Crystal & Symmetry & System & Method & Longest distance from P to its first shell of neighbours [Å] & Strain normal to the (100) plane [%] \\
\hline
As2 B4 P1 Sb1 & Pmm2 & +1% isotropic strain within the (100) plane & r2SCAN meta-GGA & 2.032 & -0.254 \\